Computed values

α-cristobalite SiO2(101) surface with 4.9 single silanols/nm², etch step (*NH)SiF(CH3)2 + HF(g) → *NH2 + SiF2(CH3)2(g) (HF breaking the last Si-N back bond), in-plane cell area of 1.63 nm² | HSE06-D3(BJ)//r2SCAN+rVV10 | computed thin-slab bandgap (before the etch step, surface states included) 6.88 eV | position of the slab's highest filled level prior to reaction, with the vacuum level set to zero -7.90 eV | lowest unoccupied level of the slab relative to the vacuum level before reaction -1.02 eV | computed thin-slab E_gap incl. surface states after reaction and desorption of any volatile product 6.97 eV | highest occupied energy level of the slab relative to vacuum after the reaction step and removal of any gaseous product -8.25 eV | vacuum-aligned lowest unoccupied level of the product slab, free of gaseous products -1.28 eV
amorphous Si3N4 with F and NH surface densities of 4.3 and 4.3 nm⁻², respectively, etch step (*N)2SiF2 + ClF3(g) → (*N)SiF3 + *N(ClF2) (ClF3 breaking the Si-N back bond; once the site has reacted with 1 HF), Si site with initial bond lengths Si-F 1.58, 1.58 Å and Si-N 1.72, 1.74 Å, breaking the 1.72 Å bond, 1.16 nm² cell | HSE06-D3(BJ)//r2SCAN+rVV10 (remark: its edge-sharing tetrahedra may be unusually reactive; one patch of a glass that a learned potential made; one site of one small amorphous model; the surface is metastable, as it has a lower form) | computed gap between the highest occupied and lowest unoccupied levels of the thin slab with adsorbed products, including surface states 4.36 eV
Ge(111) with a monolayer of H (one on each outermost Ge atom), etch step Cl2(g) → Cl (on a further Ge) + Cl (on a further Ge), with the surface's Ge-Ge and Ge-Ge parted, and Ge-H formed (the first reaction of Cl2 near the Ge-Ge back bond of (*Ge)2GeCl2; once the site has reacted with 1 HCl), in-plane cell area of 1.25 nm² | HSE06-D3(BJ)//r2SCAN+rVV10 (remark: its k-points omit Γ, so the gap may be too wide) | computed thin-slab bandgap (before the etch step, surface states included) 1.87 eV | position of the slab's highest filled level prior to reaction, with the vacuum level set to zero -5.40 eV | lowest unoccupied level of the slab relative to the vacuum level before reaction -3.53 eV | computed gap between the highest occupied and lowest unoccupied levels of the thin slab with adsorbed products, including surface states 1.18 eV
Si(110) with a monolayer of H (one on each outermost Si atom), etch step (*Si)(*SiH)2SiH + H2O(g) + H2O(g) → (*SiH)2SiH(OH) + *SiH + H2O(g) (H2O breaking the Si-Si back bond, with a second H2O as the proton's relay), in-plane cell area of 1.25 nm² | HSE06-D3(BJ)//r2SCAN+rVV10 (remark: its k-points omit Γ, so the gap may be too wide) | computed thin-slab bandgap (before the etch step, surface states included) 2.51 eV | position of the slab's highest filled level prior to reaction, with the vacuum level set to zero -5.54 eV | lowest unoccupied level of the slab relative to the vacuum level before reaction -3.03 eV | computed thin-slab E_gap incl. surface states after reaction and desorption of any volatile product 2.55 eV | highest occupied energy level of the slab relative to vacuum after the reaction step and removal of any gaseous product -5.35 eV | vacuum-aligned lowest unoccupied level of the product slab, free of gaseous products -2.80 eV